DFT results

Within MACE-MPA-0 (machine-learned potential), Ca₂Zn₄S₅Se [P3m1, no. 156] is found to have an E_form of -1.1 eV/atom.
Ru₂GaGe (ruthenium gallium germanide) [Fm3̄m, no. 225] was studied in DFT-PBEsol, where its E_form equals -0.3 eV/atom.